DFT results

[RPBE on r2SCAN geometries] Ru vacancy in amorphous Ru37Ta37N26, site average (remark: not checked against measurements; a learned potential made the glass; only 2 sites gave a value; sites were chosen for an easy hop of the host's atom): barrier for a neighbouring Ru atom to hop in = 1.36 eV